Simulation summary

r2SCAN+rVV10 gives monoclinic CsI₄ in P2₁/c a calculated density of 4.66 g/cm³, an energy relative to competing phases of -7 meV atom⁻¹ and a cohesive energy per atom of 2.09 eV atom⁻¹.

HSE06 predicts that Sr8BiAl11O24Se2 in P-4 has a calculated E_gap of 3.84 eV.